First-principles data

α-cristobalite SiO2(101) with 4.9 OCH3 per nm², reaction OMe* + RuO4 → RuO4(OMe)* (bound by one of its O in the place of that OMe), 1.63 nm² cell; rev-vdW-DF2//r²SCAN+rVV10 (remark: not checked against measurements); ΔE_rxn (separated reactants → adsorbed products): 0.69 eV
bare TiN(100), reaction MoO2(acac)2 → MoO2(acac)* + acac* (MoO2(acac)2 = bis(acetylacetonato)dioxomolybdenum), 1.78 nm² cell, gas at 10 Pa; transition-state theory on optB88-vdW//r²SCAN+rVV10 (remark: r2SCAN+rVV10 missed its lab check on sticking probabilities; a higher saddle may lie on the way; crowded by its periodic images; the adsorbed molecule has a nearly broken bond; the saddle may be that of another motion); log10 of the forward rate constant from the adsorbed state (s⁻¹) at 250 °C: 4.9